O at the site of a nitrogen dangling bond with two Si neighbours and one Ga neighbour, near a Si3N4–polar GaN interface, 1.3 Å into amorphous Si3N4 from interface 1 (Ga face, (0001), of GaN) by r2SCAN meta-GGA (remark: one site in one model; shallow levels aren't counted) => charge state stable throughout the band gap of GaN 0.00 e